Compound	Symmetry	Functional	Result
Ta5WAs2	Immm	r2SCAN	interband ε2 (3 eV) 17; interband ε2 (5 eV) 14
RhPt2Ag	R-3m	r2SCAN	interband ε2 (0.5 eV) 140; interband ε2 (0.75 eV) 110; interband ε2 (1 eV) 58; interband ε2 (1.25 eV) 35; interband ε2 (1.5 eV) 25; interband ε2 (2 eV) 20
CaEuPd4Tl2	P-6m2, No. 187	r2SCAN	interband ε2 (3 eV) 7.2; interband ε2 (5 eV) 4.9
Ca2Pd3CuSi4	P-4m2, No. 115	r2SCAN	interband ε2 (3 eV) 4.2; interband ε2 (5 eV) 6.3
ThWB4	Cmmm, No. 65	r2SCAN	interband ε2 (3 eV) 14; interband ε2 (5 eV) 13
Y2RuCu	P4/mmm, No. 123	r2SCAN	interband ε2 (0.5 eV) 7.3; interband ε2 (0.75 eV) 17; interband ε2 (1 eV) 30; interband ε2 (1.25 eV) 31; interband ε2 (1.5 eV) 24; interband ε2 (2 eV) 17
TiNiB3	Cmcm	r2SCAN	interband ε2 (3 eV) 16; interband ε2 (5 eV) 8.9
ordered W0.375Mo0.625	Cmmm, No. 65	r2SCAN	interband ε2 (0.5 eV) 56; interband ε2 (0.75 eV) 33; interband ε2 (1 eV) 26; interband ε2 (1.25 eV) 21; interband ε2 (1.5 eV) 22; interband ε2 (2 eV) 26
Ni6InAs	P4/mmm	r2SCAN	interband ε2 (0.5 eV) 46; interband ε2 (0.75 eV) 76; interband ε2 (1 eV) 71; interband ε2 (1.25 eV) 62; interband ε2 (1.5 eV) 48; interband ε2 (2 eV) 20
Pd4Pt2B	Fddd, No. 70	r2SCAN	interband ε2 (3 eV) 9.2; interband ε2 (5 eV) 5.8
Ca2MgAl2	Immm, No. 71	r2SCAN	interband ε2 (0.5 eV) 74; interband ε2 (0.75 eV) 35; interband ε2 (1 eV) 24; interband ε2 (1.25 eV) 22; interband ε2 (1.5 eV) 23; interband ε2 (2 eV) 10
ScTiZn6	P-6m2, No. 187	r2SCAN	interband ε2 (3 eV) 14; interband ε2 (5 eV) 15
ordered TiFeCoIn0.5Ga0.5	P-4m2, No. 115	r2SCAN	interband ε2 (3 eV) 20; interband ε2 (5 eV) 8.9
Rh3PtZn4	P4/mmm, No. 123	r2SCAN	interband ε2 (3 eV) 11; interband ε2 (5 eV) 5.3
Pd6CuGa5	P2/m, No. 10	r2SCAN	interband ε2 (0.5 eV) 58; interband ε2 (0.75 eV) 19; interband ε2 (1 eV) 7.7; interband ε2 (1.25 eV) 4.4; interband ε2 (1.5 eV) 3.8; interband ε2 (2 eV) 5.5
Y2AgZn4Al3	P-4m2, No. 115	r2SCAN	interband ε2 (0.5 eV) 67; interband ε2 (0.75 eV) 31; interband ε2 (1 eV) 23; interband ε2 (1.25 eV) 21; interband ε2 (1.5 eV) 20; interband ε2 (2 eV) 17
YZrRu2	P4/mmm, No. 123	r2SCAN	interband ε2 (0.5 eV) 18; interband ε2 (0.75 eV) 15; interband ε2 (1 eV) 7.0; interband ε2 (1.25 eV) 15; interband ε2 (1.5 eV) 25; interband ε2 (2 eV) 18
NiCuP	F-43m, No. 216	r2SCAN	interband ε2 (0.5 eV) 22; interband ε2 (0.75 eV) 5.8; interband ε2 (1 eV) 3.0; interband ε2 (1.25 eV) 1.5; interband ε2 (1.5 eV) 2.0; interband ε2 (2 eV) 4.1
AuBi	Cmcm, No. 63	r2SCAN	interband ε2 (3 eV) 15; interband ε2 (5 eV) 4.7
Ca2RhIrSn4	Amm2, No. 38	r2SCAN	interband ε2 (3 eV) 12; interband ε2 (5 eV) 8.5
Y3Ni7Al2	R-3m, No. 166	r2SCAN	interband ε2 (0.5 eV) 76; interband ε2 (0.75 eV) 67; interband ε2 (1 eV) 38; interband ε2 (1.25 eV) 29; interband ε2 (1.5 eV) 28; interband ε2 (2 eV) 17
TaW	Cm, No. 8	r2SCAN	interband ε2 (0.5 eV) 49; interband ε2 (0.75 eV) 35; interband ε2 (1 eV) 32; interband ε2 (1.25 eV) 25; interband ε2 (1.5 eV) 21; interband ε2 (2 eV) 21
ScMgCu4Sn2	P4/mmm, No. 123	r2SCAN	interband ε2 (0.5 eV) 28; interband ε2 (0.75 eV) 24; interband ε2 (1 eV) 27; interband ε2 (1.25 eV) 34; interband ε2 (1.5 eV) 42; interband ε2 (2 eV) 28
Ba2PdGe2	C2/m, No. 12	r2SCAN	interband ε2 (3 eV) 8.7; interband ε2 (5 eV) 5.4
Zn4Ga	R-3m, No. 166	r2SCAN	interband ε2 (0.5 eV) 115; interband ε2 (0.75 eV) 53; interband ε2 (1 eV) 19; interband ε2 (1.25 eV) 15; interband ε2 (1.5 eV) 22; interband ε2 (2 eV) 14
V12Ge3As	Pmmm, No. 47	r2SCAN	interband ε2 (3 eV) 21; interband ε2 (5 eV) 8.0
LaPdSbH	P3m1, No. 156	r2SCAN	interband ε2 (0.5 eV) 13; interband ε2 (0.75 eV) 20; interband ε2 (1 eV) 21; interband ε2 (1.25 eV) 19; interband ε2 (1.5 eV) 12; interband ε2 (2 eV) 7.0
Ca3Ga2Ge2	Immm, No. 71	r2SCAN	interband ε2 (3 eV) 16; interband ε2 (5 eV) 7.3
La2CuIn	P4/mmm, No. 123	r2SCAN	interband ε2 (3 eV) 9.6; interband ε2 (5 eV) 6.6
VW2	I4/mmm, No. 139	r2SCAN	interband ε2 (3 eV) 23; interband ε2 (5 eV) 22
Y2Ni4GeAs3	P-4m2, No. 115	r2SCAN	interband ε2 (3 eV) 11; interband ε2 (5 eV) 9.0
YFe2C2	Fddd, No. 70	r2SCAN	interband ε2 (0.5 eV) 38; interband ε2 (0.75 eV) 19; interband ε2 (1 eV) 20; interband ε2 (1.25 eV) 27; interband ε2 (1.5 eV) 28; interband ε2 (2 eV) 21